Calculated properties

[TASK] Cu_In near the a-Al2O3/bixbyite In2O3(001) interface, located in bixbyite-type In2O3 at a distance of 3.7 Å from interface 1 (remark: one site in one model; the same calculation in HSE06 missed its lab check): E(0/-1) − EV in bixbyite In2O3 = 1.40 eV